First-principles data

Q: What does HSE06 give for Hf2ZrNi4Si4 (space group Immm) (+1% uniaxial strain along [001])?
A: The calculated energy band gap is 0.00 eV.